First-principles data

* (110) surface of germanium with every outermost atom terminated by a single hydrogen atom, etch step (*Ge)(*GeH)GeF2 + H2O(g) → (*Ge)GeF2(OH) + *GeH2 (H2O breaking the Ge-Ge chain bond; once the site has reacted with 1 HF), A_cell = 1.36 nm²: r2SCAN+rVV10 dipole change Δμ per cell along the outward surface normal (TS minus starting surface) 0.20 e Å, TS Hirshfeld charge (reacting O atom) -0.18 e, TS Hirshfeld charge (reacting H atom) 0.05 e, change in outward dipole moment per cell from the initial surface to the adsorbed products 0.09 e Å
* H-covered Si(001)-2×1, strained by −3.0% in its plane, neutral Bi atom on Si's site, 2.22 nm² cell: r2SCAN+rVV10 (remark: a state is metallic, and so sensitive to the k-mesh) change in the cell's outward dipole (with Bi in the third atomic layer (between the dimer rows), from the slab with Bi in the ninth atomic layer) 0.36 e Å, change in the cell's outward dipole (with Bi in the third atomic layer (under a dimer row), from the slab with Bi in the ninth atomic layer) 0.36 e Å, change in the cell's outward dipole (with Bi in the fourth atomic layer (between the dimer rows), from the slab with Bi in the ninth atomic layer) 0.35 e Å, change in the cell's outward dipole (with Bi in the fourth atomic layer (under a dimer row), from the slab with Bi in the ninth atomic layer) 0.37 e Å, change in the cell's outward dipole (with Bi in the sixth atomic layer, from the slab with Bi in the ninth atomic layer) 0.19 e Å
* clean (11-20)-oriented GaN surface, reaction B(C2H5)3(g) → B(C2H5)2* + C2H5* (dissociative adsorption; B(C2H5)2 goes to the N atom and C2H5 to the Ga atom) at two bonded surface atoms (bare Ga and bare N), A_cell = 1.14 nm²: r2SCAN+rVV10 outward dipole change Δμ per cell (TS − initial surface) 0.31 e Å, change in the cell's outward dipole with the products adsorbed, from the surface before the step 0.34 e Å
* adsorbate-free MgO(100), etch step CCl4(g) → CCl3 (on 2 Mg) + Cl (on 2 Mg), where the CCl3 is held only through its Cl, with no bond from its C to the surface (CCl4 breaking its C-Cl bond), A_cell = 1.41 nm²: r2SCAN+rVV10 (remark: the saddle may be that of another motion) dipole change Δμ per cell along the outward surface normal (TS minus starting surface) -0.22 e Å
* α-quartz SiO2(10-10) with 7.6 vicinal silanols per nm², etch step (*O)2Si(OH)2 + H2O(g) → (*O)Si(OH)3 + *OH (H2O breaking the Si-O back bond; once the site has reacted with 1 H2O), 1.31 nm² cell: r2SCAN+rVV10 change in outward dipole moment per cell from the initial surface to the adsorbed products 0.55 e Å
* clean Si(001)-2×1, reaction Al(CH3)3(g) → Al(CH3)2* + CH3* (dissociative adsorption; the two halves go to neighbouring atoms of two dimers in one row) at whichever two nearby dimer atoms give the lowest path (bare Si and bare Si), 2.36 nm² cell: r2SCAN+rVV10 (remark: a state with two lone dangling bonds may have a lower, spin-polarized form) change in the cell's outward dipole with the products adsorbed, from the surface before the step 0.45 e Å